According to HSE06, of the electrons alone, at long wavelengths, calcite-type gallium orthoborate has a refractive index of 1.832 and a birefringence of 0.088.
According to r²SCAN, the (110) facet of HgBe26Se27 in No. 216 has an ionization potential of 6.13 eV.
According to r2SCAN+rVV10, the (22-1) facet of LaC2BrO6 in No. 15 has a semilocal electron affinity of 3.65 eV and a semilocal ionisation energy of 7.42 eV.
At the HSE level, 6H-rubidium magnesium trifluoride shows a calculated band gap of 9.43 eV.
At the r²SCAN level, CuZn2InS4 in No. 82 shows a formation energy of -0.81 eV per atom.
According to r²SCAN, Hf2ZrN in No. 65 has an elongation of the equilibrium shape of 1.01, a flatness of the equilibrium shape of 1.12, a share of the equilibrium shape on its main form of face of 18 %, a mean surface energy of the equilibrium shape of 2.191 J/m², a formation energy of a 5 nm particle of -0.740 eV per atom and a sphericity of the equilibrium shape of 0.96.
At the r²SCAN level, YMn6Sn6 (Y166) in No. 191 shows an energy of the cheapest swap of two unlike atoms of 1.45 eV.
According to G0W0@r2SCAN (with r2SCAN's spin-orbit coupling added), BiAl(BO3)2 in No. 5 has a calculated least direct gap by G0W0 with spin-orbit coupling of 6.68 eV and a calculated excess of the least direct gap over the band gap by G0W0 with spin-orbit coupling of 0.24 eV.
At the BEEF-vdW, on RPBE's structures level, the (10-10) facet of Ti3GeN2 in No. 194 shows an adsorption energy of H by BEEF-vdW of 0.16 eV.
At the GGA-PBEsol level, TlBi16Mg7O48 in Fmmm shows a shear modulus of 61 GPa and a Young's modulus of 158 GPa.
At the r²SCAN level, ZrNi2Ge3 in No. 139 shows a formation energy of -0.49 eV per atom.
At the r²SCAN level, Zr4Pt2O in No. 227 shows a net magnetic moment of 0.00 μB per atom.
According to r²SCAN, Sr4PtO6 in R-3c has a bulk modulus of 105 GPa.
According to evGW0 from r2SCAN, ZnHfN2 in P3m1 has a least direct gap by evGW0 of 3.79 eV.
At the a fit to the RPA's screening (on r2SCAN's bands) level, Ba4Hf3O10 in I4/mmm shows an inverse range of the screening of 1.41 Å⁻¹.
At the r²SCAN level, the (102) facet of melilite-type Ba2MgGe2O7 shows a surface energy of 0.96 J/m².
According to r2SCAN+rVV10, the (116) surface of KAgSn3 in I4mm has a surface energy of 0.61 J/m².
According to r²SCAN, Zr3TaSi2 in No. 42 has a formation energy of -0.76 eV per atom.
At the r2SCAN, from the Fermi surface level, CaCu5 in No. 191 shows a mean plasma frequency of 6.49 eV.
According to r²SCAN, interstitial Cl in V5Al2C3 in R-3m has a binding energy of one added Cl atom of -3.39 eV, a volume that one added Cl atom takes up of 18.4 Å³ and a change of the cell's net moment with one Cl atom added of 0.00 μB.
According to r²SCAN, the (111) facet of HfMoN2 in No. 62 has a work function of 3.67 eV.
At the r²SCAN level, Zr3O3N2 in No. 63 shows a volume of 14.3 Å³ per atom.
At the r2SCAN+U level, Zn15CoV16O48 in No. 1 shows a formation energy of -2.15 eV per atom.
At the r²SCAN level, Bi2TiO5 in No. 36 shows a depth of the self-trapped electron's level of 0.89 eV, an electron self-trapping energy of 0.14 eV and a self-trapping energy of an electron on a metal or metalloid of 0.14 eV.